Computed values

## gas-phase dissociation AlEtCl2 → AlCl2 + C2H5
CCSD(T)//ωB97X-D3(BJ) results
remark: not checked against measurements
D_0: 3.36 eV

## gas-phase dissociation As(vinyl)2 → As(vinyl) + C2H3
B2GP-PLYP-D3(BJ)//ωB97X-D3(BJ) results
remark: not checked against measurements
D_0: 3.06 eV

## F atom loss from gaseous SbOF3 to form SbOF2
r²SCAN-D4//ωB97X-D3(BJ) results
remark: not checked against measurements
D_0: 3.65 eV

## gas-phase dissociation InMe2(OPh) → InMe2 + OPh
B2GP-PLYP-D3(BJ)//ωB97X-D3(BJ) results
remark: not checked against measurements; spin-contaminated
D_0: 3.10 eV

## gas-phase dissociation AuMe(N2) → Au(N2) + CH3
CCSD(T)//ωB97X-D3(BJ) results
remark: not checked against measurements; a ligand is only loosely held, with no true bond
D_0: 3.20 eV

## O atom loss from gaseous ZrOBr2 to form ZrBr2
PBE0-D3(BJ)//ωB97X-D3(BJ) results
remark: not checked against measurements
D_0: 7.39 eV

## gas-phase dissociation Hdmamp → (CH3)2NCH2C(CH3)2 + OH, parent molecule: 1-dimethylamino-2-methyl-2-propanol
r²SCAN-D4//ωB97X-D3(BJ) results
remark: not checked against measurements
D_0: 3.71 eV

## the gas-phase dissociation CHCl2I → CHClI + Cl
ωB97M-V//ωB97X-D3(BJ) results
remark: not checked against measurements
D_0: 3.16 eV

## the gas-phase dissociation B(SiCl3)Cl2 → B(SiCl3)Cl + Cl
B2GP-PLYP-D3(BJ)//ωB97X-D3(BJ) results
remark: not checked against measurements
D_0: 5.02 eV

## Cl atom loss from gaseous YCl2I to form YClI
CCSD(T)//ωB97X-D3(BJ) results
remark: not checked against measurements
D_0: 5.32 eV

## Br atom loss from gaseous SiHClBr2 to form SiHClBr
ωB97M-V//ωB97X-D3(BJ) results
remark: not checked against measurements
D_0: 3.91 eV

## vapor-phase Ga(CF3)2 splitting into neutral Ga(CF3) and CF3 fragments
ωB97M-V//ωB97X-D3(BJ) results
remark: not checked against measurements
D_0: 1.13 eV

## F atom loss from gaseous InF(OH)2 to form In(OH)2
r²SCAN-D4//ωB97X-D3(BJ) results
remark: not checked against measurements
D_0: 4.49 eV

## gas-phase dissociation MgEtCl → MgCl + C2H5
CCSD(T)//ωB97X-D3(BJ) results
remark: not checked against measurements
D_0: 2.45 eV

## vapor-phase Mo(CO)(NO) splitting into neutral Mo(CO) and NO fragments
B2GP-PLYP-D3(BJ)//ωB97X-D3(BJ) results
remark: not checked against measurements; a ground state's spin is unsure; spin-contaminated
D_0: 2.84 eV

## vapor-phase ZrCl4(AsH3) splitting into neutral ZrCl4 and AsH3 fragments
ωB97M-V//ωB97X-D3(BJ) results
remark: not checked against measurements
D_0: 0.28 eV